Calculated properties

crystal; space group; functional; result
CuCNTe; P63mc; DFT (LDA); "elastic constant C13 30.34 GPa; elastic constant C33 165.7 GPa; elastic constant C44 5.57 GPa; Poisson's ratio (Hill average) 0.380; longitudinal speed of sound in a polycrystal 3.986 km/s; transverse speed of sound in a polycrystal 1.755 km/s"
strontium gallium germanide (SrGa4Ge3); P4/mmm; DFT-HSE06; calculated band gap 0.00 eV